DFT results

Calculations on Ba3Ag3Au2 (space group Cmcm) with DFT (r2SCAN) yield a field gradient Vzz (Au) of 22.9 ×10²¹ V/m², a field gradient's asymmetry (Au) of 0.16, a quadrupole coupling size (Au) of 302 MHz and a highest NQR line (Au) of 152 MHz.
Calculations on Cu2Al2SeS3 (space group C2) with DFT (r2SCAN) (remark: signs depend on the cell's orientation) yield a Pockels coefficient (r12) of -0.08 pm/V and a Pockels coefficient (r61) of 0.06 pm/V.